Within DFT (PBEsol), theta-Al2O3 (remark: doubtful: the differences between the cells may be largely numerical noise or rounding) is found to have an electron effective mass of 0.37 electron masses.